Simulation summary

r2SCAN predicts that CaNi₂Sn₂ (C2/m) has a ⟨V_Bader⟩(Ca) of 14.7 Å^3, a ⟨V_Bader⟩(Ni) of 17.0 Å^3 and a ⟨V_Bader⟩(Sn) of 26.1 Å^3.
r2SCAN+rVV10 predicts that CsInS₂ (C2/c) has a ⟨V_Bader⟩(Cs) of 37.4 Å^3, a ⟨V_Bader⟩(In) of 18.9 Å^3 and a ⟨V_Bader⟩(S) of 34.8 Å^3.
r2SCAN predicts that Cu₅Au₂ (C2/m) has a ⟨V_Bader⟩(Cu) of 11.4 Å^3 and a ⟨V_Bader⟩(Au) of 18.1 Å^3.
r2SCAN+rVV10 gives Ba5IrBi2 (Pnma) a ⟨V_Bader⟩(Ba) of 31.8 Å^3, a ⟨V_Bader⟩(Ir) of 43.2 Å^3 and a ⟨V_Bader⟩(Bi) of 56.0 Å^3.
r2SCAN+rVV10 predicts that C₁₃H₉FN₂O₄ (P2₁) has a ⟨V_Bader⟩(C) of 8.5 Å^3, a ⟨V_Bader⟩(H) of 5.7 Å^3, a ⟨V_Bader⟩(O) of 17.6 Å^3, a ⟨V_Bader⟩(N) of 12.4 Å^3 and a ⟨V_Bader⟩(F) of 13.6 Å^3.
r2SCAN gives Sr₂Ag₂In (C2/c) a ⟨V_Bader⟩(Sr) of 21.7 Å^3, a ⟨V_Bader⟩(Ag) of 30.5 Å^3 and a ⟨V_Bader⟩(In) of 37.2 Å^3.
r2SCAN+rVV10 gives Ba₃SnN (P6₃/mmc) a ⟨V_Bader⟩(Ba) of 30.1 Å^3, a ⟨V_Bader⟩(Sn) of 60.4 Å^3 and a ⟨V_Bader⟩(N) of 17.5 Å^3.
r2SCAN gives YMnS₃ (Pnma) a ⟨V_Bader⟩(Y) of 14.2 Å^3, a ⟨V_Bader⟩(Mn) of 10.0 Å^3 and a ⟨V_Bader⟩(S) of 24.6 Å^3.
r2SCAN+rVV10 gives C₁₀H₁₀Cl₂N₂OS (P-1) a ⟨V_Bader⟩(C) of 9.1 Å^3, a ⟨V_Bader⟩(H) of 5.5 Å^3, a ⟨V_Bader⟩(O) of 17.6 Å^3, a ⟨V_Bader⟩(N) of 13.6 Å^3, a ⟨V_Bader⟩(S) of 29.4 Å^3 and a ⟨V_Bader⟩(Cl) of 29.8 Å^3.
r2SCAN gives CaIr₂SiAs (P4/nmm) a ⟨V_Bader⟩(Ca) of 12.7 Å^3, a ⟨V_Bader⟩(Ir) of 23.3 Å^3, a ⟨V_Bader⟩(Si) of 11.3 Å^3 and a ⟨V_Bader⟩(As) of 16.3 Å^3.
r2SCAN gives Ba₂ScPd₇P₃ (I-4m2) a ⟨V_Bader⟩(Ba) of 23.0 Å^3, a ⟨V_Bader⟩(Sc) of 10.3 Å^3, a ⟨V_Bader⟩(Pd) of 19.4 Å^3 and a ⟨V_Bader⟩(P) of 18.2 Å^3.
r2SCAN predicts that La₂Pd₄AgZn₃ (P-4m2) has a ⟨V_Bader⟩(La) of 22.2 Å^3, a ⟨V_Bader⟩(Pd) of 21.5 Å^3, a ⟨V_Bader⟩(Ag) of 20.1 Å^3 and a ⟨V_Bader⟩(Zn) of 15.1 Å^3.
r2SCAN gives RhCu₃Al₄ (P4/mmm) a ⟨V_Bader⟩(Rh) of 22.6 Å^3, a ⟨V_Bader⟩(Cu) of 17.8 Å^3 and a ⟨V_Bader⟩(Al) of 7.0 Å^3.
r2SCAN predicts that LiAc₄AuO₈ (Cmmm) has a ⟨V_Bader⟩(Li) of 4.0 Å^3, a ⟨V_Bader⟩(Au) of 18.8 Å^3, a ⟨V_Bader⟩(Ac) of 21.4 Å^3 and a ⟨V_Bader⟩(O) of 14.9 Å^3.
r2SCAN+U predicts that Ba₃In₂NpO₉ (P-3m1) has a ⟨V_Bader⟩(Ba) of 23.2 Å^3, a ⟨V_Bader⟩(In) of 11.1 Å^3, a ⟨V_Bader⟩(Np) of 13.4 Å^3 and a ⟨V_Bader⟩(O) of 13.9 Å^3.
r2SCAN+rVV10 predicts that Rb₂NaScSb₂ (Ibam) has a ⟨V_Bader⟩(Rb) of 33.1 Å^3, a ⟨V_Bader⟩(Na) of 10.8 Å^3, a ⟨V_Bader⟩(Sc) of 14.1 Å^3 and a ⟨V_Bader⟩(Sb) of 62.9 Å^3.
r2SCAN gives InW₄Se₈ (F-43m) a ⟨V_Bader⟩(In) of 19.7 Å^3, a ⟨V_Bader⟩(W) of 15.0 Å^3 and a ⟨V_Bader⟩(Se) of 24.9 Å^3.
r2SCAN gives ScCo5Al4 (P4/mmm) a ⟨V_Bader⟩(Sc) of 9.9 Å^3, a ⟨V_Bader⟩(Co) of 17.9 Å^3 and a ⟨V_Bader⟩(Al) of 5.5 Å^3.
r2SCAN predicts that MgHfTi (Cmcm) has a ⟨V_Bader⟩(Mg) of 10.2 Å^3, a ⟨V_Bader⟩(Hf) of 34.1 Å^3 and a ⟨V_Bader⟩(Ti) of 17.5 Å^3.
r2SCAN+rVV10 gives Sr4SnI4 (C2/m) a ⟨V_Bader⟩(Sr) of 21.9 Å^3, a ⟨V_Bader⟩(Sn) of 60.5 Å^3 and a ⟨V_Bader⟩(I) of 56.6 Å^3.
r2SCAN predicts that Ca₂Rh₃IrSb₄ (P-4m2) has a ⟨V_Bader⟩(Ca) of 14.4 Å^3, a ⟨V_Bader⟩(Rh) of 22.2 Å^3, a ⟨V_Bader⟩(Ir) of 24.5 Å^3 and a ⟨V_Bader⟩(Sb) of 23.0 Å^3.
r2SCAN+rVV10 predicts that C₁₂H₂₂N₂O₃S (Pc) has a ⟨V_Bader⟩(C) of 9.8 Å^3, a ⟨V_Bader⟩(H) of 6.0 Å^3, a ⟨V_Bader⟩(O) of 17.3 Å^3, a ⟨V_Bader⟩(N) of 13.8 Å^3 and a ⟨V_Bader⟩(S) of 5.2 Å^3.
r2SCAN gives Ti₆Bi₂As (P-62m) a ⟨V_Bader⟩(Ti) of 13.5 Å^3, a ⟨V_Bader⟩(Bi) of 31.9 Å^3 and a ⟨V_Bader⟩(As) of 23.5 Å^3.
r2SCAN gives CaAg₃Al (P6₃/mmc) a ⟨V_Bader⟩(Ca) of 14.7 Å^3, a ⟨V_Bader⟩(Ag) of 26.6 Å^3 and a ⟨V_Bader⟩(Al) of 10.4 Å^3.
r2SCAN+rVV10 gives CsIn₄Br₅ (I4/mmm) a ⟨V_Bader⟩(Cs) of 37.6 Å^3, a ⟨V_Bader⟩(In) of 33.4 Å^3 and a ⟨V_Bader⟩(Br) of 41.0 Å^3.
r2SCAN gives Pt2GaSi2 (P63/mmc) a ⟨V_Bader⟩(Pt) of 23.4 Å^3, a ⟨V_Bader⟩(Ga) of 13.2 Å^3 and a ⟨V_Bader⟩(Si) of 10.7 Å^3.
r2SCAN predicts that ZnGaAlS₄ (I-4) has a ⟨V_Bader⟩(Zn) of 13.2 Å^3, a ⟨V_Bader⟩(Ga) of 12.3 Å^3, a ⟨V_Bader⟩(Al) of 5.3 Å^3 and a ⟨V_Bader⟩(S) of 28.9 Å^3.
r2SCAN predicts that La2Ru3Ga5 (Ibam) has a ⟨V_Bader⟩(La) of 21.1 Å^3, a ⟨V_Bader⟩(Ru) of 21.0 Å^3 and a ⟨V_Bader⟩(Ga) of 16.8 Å^3.
r2SCAN predicts that Zr3Cu2Si4 (C2/m) has a ⟨V_Bader⟩(Zr) of 14.4 Å^3, a ⟨V_Bader⟩(Cu) of 14.1 Å^3 and a ⟨V_Bader⟩(Si) of 17.6 Å^3.
r2SCAN+rVV10 gives potassium thiotellurite (K₂TeS₃) (P2₁/c) a ⟨V_Bader⟩(K) of 21.7 Å^3, a ⟨V_Bader⟩(Te) of 28.7 Å^3 and a ⟨V_Bader⟩(S) of 37.5 Å^3.
r2SCAN gives La₂Cu₃Zn₄Ga (P-4m2) a ⟨V_Bader⟩(La) of 22.5 Å^3, a ⟨V_Bader⟩(Cu) of 17.5 Å^3, a ⟨V_Bader⟩(Zn) of 17.1 Å^3 and a ⟨V_Bader⟩(Ga) of 19.1 Å^3.
r2SCAN+rVV10 gives C₁₀H₁₄N₃NaO₅S (P-1) a ⟨V_Bader⟩(Na) of 8.6 Å^3, a ⟨V_Bader⟩(C) of 8.8 Å^3, a ⟨V_Bader⟩(O) of 17.1 Å^3, a ⟨V_Bader⟩(N) of 13.8 Å^3, a ⟨V_Bader⟩(H) of 4.2 Å^3 and a ⟨V_Bader⟩(S) of 31.7 Å^3.